Simulation summary

tetragonal MoGeSi (space group P4/mmm, no. 123), (110) slab, 9.2 Å film
functional: TM
calculated Eg: 0.00 eV

trigonal Y3IrPtAgIn3 (space group P3, no. 143), Ni_Pt center, 1 in 6
functional: HSE12s
density of electronic states g(E) within roughly 0.4 eV on either side of the Fermi level: 0.457 states/eV per atom

TiNbMoAl (space group P4mm), (110) surface, 9.2 Å film
functional: GGA-PBEsol
vacuum work function: 4.72 eV

monoclinic PbSnO3 (lead metastannate) (space group C2/m, no. 12)
functional: r²SCAN
lattice parameter a: 14.31 Å
cell parameter along the b axis: 3.258 Å
length of lattice vector c: 7.639 Å
theoretical density: 7.975 g/cc
average nearest-neighbor distance ⟨dNN⟩: 2.100 Å
conventional unit cell angle β: 119.0 °
measured: PbSnO3 (phase not stated): density 8.1 g/cm³